First-principles data

PBEsol predicts that a (110) slab of RbK2H2F in I4/mmm (5.6 Å thick film) has a conduction band minimum below the vacuum level of 0.67 eV.